HSE06 on r²SCAN geometries gives an O atom (bonded to 2 Ga and 1 Zn at 1.82 to 1.98 Å) in a-In–Ga–Zn–O with cation ratio In:Ga:Zn = 2:1:2 (quenched sample no. 2, free of defects) (remark: such values missed their lab check; a learned potential made the glass) a ¹⁷O C_Q of 4.84 MHz. LAK on r²SCAN geometries predicts that an O atom (bonded to 1 In, 1 Ga and 1 Zn; to 1 In, 1 Ga and 2 Zn without the defect; 2.91 Å from the defect) at interstitial H (charge -1; as a hydroxyl; nearest metals Zn at 2.3 Å, Zn at 2.5 Å, Zn at 2.6 Å, In at 2.9 Å and Zn at 2.9 Å) in a-In–Ga–Zn–O with cation ratio In:Ga:Zn = 1:1:2 (remark: such values missed their lab check; a learned potential made the glass; it may ionize in a larger cell; metals trap two of the electrons, and in HSE06 such forms are almost never as stable as charge +1; includes a lasting rearrangement of the glass; the sign means little, as η is near 1) has a ¹⁷O C_Q of 3.61 MHz. r2SCAN gives an O atom (bonded to 1 In and 3 Zn; 3.09 Å from the defect) at interstitial H (charge -1; as H on metal; nearest metals In at 1.9 Å, Zn at 1.9 Å, Zn at 2.4 Å, In at 2.5 Å and Ga at 3.2 Å) in a-In–Ga–Zn–O with cation ratio In:Ga:Zn = 5:1:6 (remark: such values missed their lab check; a learned potential made the glass; usually not the lowest form at this charge; the sign means little, as η is near 1) a ¹⁷O C_Q of -2.01 MHz and an EFG tensor asymmetry of 0.93. r²SCAN with semicore states gives an O atom (bonded to 1 In, 1 Ga and 1 Zn at 1.81 to 2.17 Å) in a-In–Ga–Zn–O with cation ratio In:Ga:Zn = 1:3:2 (quenched sample no. 7, free of defects) (remark: such values missed their lab check; a learned potential made the glass) a ¹⁷O C_Q of 4.70 MHz.